{"formula": "sodium trifluorocuprate (NaCuF3)", "sg": "P21/c, #14", "xc": "r2SCAN", "electron effective mass along a direction 2° from the reciprocal axis c* [m0]": 3.9, "electron effective mass along the b axis [m0]": 7.2, "conduction-band effective mass at 2° from the a axis [m0]": 16}